Formula  Space group  System  Functional  Remark  Result
Sc<sub>2</sub>Pd<sub>3</sub>Au<sub>4</sub>  C2/m, No. 12  -  HSE06  -  DOS near E<sub>F</sub> (about ±0.2 eV) 0.393 states/eV per atom
Ir<sub>2</sub>PtNi  Cmcm, No. 63  -  MS-PBEl  doubtful: it includes the strain energy of another functional's geometry  E<sub>form</sub> 0.1 eV/atom
KMg4PAs2  P4/mmm  -  PBEsol  -  volume 24 Å³ per atom
NbMoCo  Cm, No. 8  at 2.5 GPa  PBEsol  -  DOS near E<sub>F</sub> (about ±0.4 eV) 1.024 states/eV per atom
K<sub>3</sub>BAs<sub>2</sub>  C2/c, No. 15  -  PBEsol  -  volume 30 Å³ per atom
TaMoO<sub>5</sub>  P4/nmm, No. 129  -  MACE-MPA-0 (machine-learned potential)  -  stiffness matrix element C44 34.58 GPa; Hill-averaged Poisson ratio 0.334; longitudinal sound velocity v<sub>l</sub> (polycrystalline) 4.941 km/s; polycrystalline transverse sound velocity 2.468 km/s; Debye temperature from elastic constants 335.3 K
KAgCl<sub>3</sub>  R-3c, No. 167  -1.6% biaxial strain in the (0001) plane  PET-OMat-S (machine-learned potential)  -  strain energy 1.931 meV atom⁻¹; mean in-plane stress σ<sub>∥</sub> (positive = tensile) -0.732 GPa
ordered Cs<sub>0.5</sub>Rb<sub>1.5</sub>CuSn  Pm, No. 6  -  PET-OMAD-S (machine-learned potential)  -  modulus of rigidity (Hill average) 6.16 GPa; Young's modulus (Voigt–Reuss–Hill average) 15.95 GPa; Hill-averaged Poisson ratio 0.295; longitudinal sound velocity v<sub>l</sub> (polycrystalline) 2.279 km/s; polycrystalline transverse sound velocity 1.229 km/s; Debye temperature from elastic constants 121.1 K
MnTiSb2  P-3m1  -  PBEsol  -  longitudinal sound velocity v<sub>l</sub> (polycrystalline) 4.460 km/s; polycrystalline transverse sound velocity 2.541 km/s; Debye temperature from elastic constants 309.6 K
NiPtSi<sub>2</sub>  Pmc2<sub>1</sub>, No. 26  -  TM  -  E<sub>form</sub> -0.6 eV/atom
BaRhIrSn<sub>2</sub>  I-4m2, No. 119  -  PBEsol  -  E<sub>form</sub> -0.5 eV/atom
MgV<sub>2</sub>O<sub>5</sub>  Cmcm, No. 63  -  PBEsol+SOC  -  highest spin moment of any atom 0.986 Bohr magnetons; maximum on-site orbital magnetic moment (absolute value) 0.028 Bohr magnetons